First-principles data

AuZr$_2$S$_4$ [#227] by r2SCAN => interband ε$_2$ at 3 eV 9.1, interband ε$_2$ at 5 eV 6.1